Simulation summary

reaction step from Al(CH3)3* and MoO2I2* to Al(CH3)3I* and MoO2I* on the Mo(111) facet
functional: optB88-vdW//rev-vdW-DF2
remark: the same calculation in rev-vdW-DF2 missed its lab check; a bond is so stretched that an adsorbate may be little more than its pieces; the barrier may be far too high, as the path may not begin at the reactant's lowest pose; only an estimate, as no saddle converged; further bonds break past the saddle
E_a relative to separately adsorbed reactants: 3.17 eV

HfO2 (Pca21), Y on Hf's site next to a vacancy of O, charge +2, spin 1/2, on the O site with 3 Hf at a mean 2.10 Å, about C1 symmetry, nucleus: Hf with 7 O at 2.01 to 2.25 Å, 3.09 Å from the atom with the most spin
functional: r2SCAN on HSE06 geometries
remark: the electron may be partly the host's own
Voronoi spin population of the atom: -0.006 electrons

(2×1)-reconstructed Si(100) surface with each dimer atom capped by a single H, band of the Si-Si stretch of Si bonded to three C and Si (mixed with the motion of the slab's own bonds; one mode per cell) at the reacting site after the step Si-H* + SiMe3(NMe2) → Si-SiMe3* + HNMe2, lateral cell size 1.2 nm²
functional: r2SCAN+rVV10
remark: the product may have lower forms; less sure, as it couples to atoms that were held
contrib. of named motion to band: 66 %

non-crystalline In-Ga oxide of metal composition In:Ga = 2:1, O atom (bonded to 1 In and 2 Ga; 2.72 Å from the defect) at interstitial H (charge +1; as a hydroxyl; nearest metals Ga at 2.4 Å, Ga at 2.4 Å, Ga at 2.4 Å, In at 2.8 Å and In at 2.9 Å)
functional: HSE06 on r2SCAN geometries
remark: such values missed their lab check; a learned potential made the glass
nuclear quadrupole coupling constant C_Q of ¹⁷O: 5.69 MHz

gas-phase oxidative addition Ir(hfac)(CO) + N2H4 → Ir(hfac)(NH2)2(CO), hfac: hexafluoroacetylacetonate
functional: ωB97X-D3(BJ)
distance between the formerly bonded N atoms in the product: 3.45 Å
Mayer bond order of the broken N–N bond in the product: 0.08
shorter new Ir-N bond length in the product: 1.90 Å
Mayer bond index of the shorter new Ir–N bond in the product: 1.23
Ir-N distance of the longer new bond in the product: 2.01 Å
Ir-N Mayer bond order of the longer new bond in the product: 0.94

SF6 adsorption on fluorinated rutile-phase SnO2(110) (4.7 F_t and 4.7 F_br per nm²), adsorbed as the whole molecule, 0.78 per square nanometre
functional: rev-vdW-DF2//r2SCAN+rVV10
remark: not checked against measurements; depends on the slab's thickness
ΔE_ads (negative means binding): -0.19 eV

bare InP(110), surface In atom (bonded to 3 P, and to N of the adsorbate; 2.4 Å below the adsorbate-free surface's top heavy atom) beside reacted NF3 (split into N (on In and P), 2 × F (on P) and F (on In)), coverage 0.68 per nm²
functional: PBEsol ΔSCF on r2SCAN+rVV10 geometries
remark: its lab check passed, but had no case like this; other products may be lower
XPS chemical shift of In 3d5/2 from the substrate component: 0.19 eV

non-crystalline In-Ga oxide of metal composition In:Ga = 1:2, O atom (bonded to 2 In and 1 Ga; 2.06 Å from the defect) at interstitial H (charge -1; as a hydroxyl; nearest metals Ga at 2.5 Å, Ga at 2.6 Å, In at 2.9 Å, In at 3.1 Å and Ga at 3.3 Å)
functional: r2SCAN
remark: such values missed their lab check; a learned potential made the glass; it may ionize in a larger cell; metals trap two of the electrons, and in HSE06 such forms are almost never as stable as charge +1
nuclear quadrupole coupling constant C_Q of ¹⁷O: 3.72 MHz
EFG tensor asymmetry: 0.22

bare AlN(10-10), ordered monolayer of the alcohol C12H26O (R-OH → RO* + H*, R = dodecyl, H* on a surface anion), 2.59 molecules per nm², 2 per cell
functional: r2SCAN+rVV10 on rev-vdW-DF2 geometries
remark: this kind of calculation missed its lab check; such changes were mostly too negative
work function change upon coating (vacuum level shift, no band bending): -0.22 eV

4H-silicon carbide, H_i–V_Si, at the h site of Si, total magnetic moment 2 μ_B for q = -1 and 1 μ_B for q = -2, metastable configuration for q = -2
functional: r2SCAN
remark: the spin is unsure; such barriers missed their lab check, and real ones can be far lower
non-radiative electron-capture barrier by Marcus theory, starting from charge state -1: 0.11 eV
Marcus activation energy for hole capture by the defect in charge state -2: 2.24 eV

clean w-ZnO(10-10), reaction Zr(NMe2)4 → Zr(NMe2)3* + NMe2* (dissociative adsorption), 1.34 nm² slab cell
functional: RPBE//r2SCAN+rVV10
remark: r2SCAN+rVV10 missed its lab check on barriers; a higher saddle may lie on the way; crowded by its periodic images; the saddle covers only a later part of the step
activation energy from the adsorbed state: -0.03 eV
ΔE‡ measured from the infinitely separated reactants: -0.54 eV

fcc Cu Σ3(111)[1-10] symmetric tilt GB (coherent twin) with Sc solute, Cu-site substitution, solute areal density 6.02 nm⁻²
functional: r2SCAN + Landauer transport
remark: this method missed its lab check on pure metals' clean boundaries; the solute hardly binds there; the solute's site lies off the boundary plane; may not be converged
excess specific resistance relative to the clean boundary: 0.407 fΩ m²
specific resistance: 0.432 fΩ m²
mean probability of electron backscattering at the interface: 32.5 %
Landauer conductance divided by cross-sectional area: 0.7525 ×10¹⁵ S/m²

trinickel silicide (Ni3Si) (Pm-3m, #221), vacancy-mediated migration of Bi, starting pair Bi_Ni–V_Ni, lowest pair with Bi at Si's site, elemental or spontaneous-vacancy rich limits, no competing compounds
functional: r2SCAN
remark: this method missed its lab check; an upper bound; diffusion in real samples may be far faster
activation energy of diffusion with equilibrium vacancies, Ni-rich: 2.15 eV
activation energy of diffusion with equilibrium vacancies, Si-rich: 1.57 eV

HfZrO4 (Pc), N on O's site next to Sc on Hf's site, an ordered alloy, in its lowest form at each charge
functional: r2SCAN
remark: not checked against measurements
P_min (q = 0), lowest principal value of the elastic dipole tensor P_ij (P > 0 for expansion): -1.6 eV
P_2 (q = 0), elastic dipole tensor eigenvalue with P_1 ≤ P_2 ≤ P_3 (positive for expansion): 9.4 eV
largest eigenvalue of the defect force-dipole tensor at charge 0 (positive when the defect expands the lattice): 10.9 eV

adsorbate-free Rh(111), band of the symmetric C-H stretch of CH3 bonded to In (2 modes per cell) at the reacting site after the step InMe3 → InMe2* + Me*, lateral cell size 1.0 nm²
functional: rev-vdW-DF2
remark: the product may have lower forms
average length of the stretching bonds: 1.100 Å

NiSi2 (Fm-3m), Ru on Ni's site
functional: PBEsol on r2SCAN geometries
remark: not checked against measurements
dissolution energy of Ru with elemental bulk Ru and Ni as reference states: -0.41 eV